[r²SCAN+rVV10] VSI in P21/m: total magnetic moment per atom = 0.67 μ_B/atom
[GGA-PBE] ScAu2Al in Fm-3m: cell volume per atom = 17.9 Å³/atom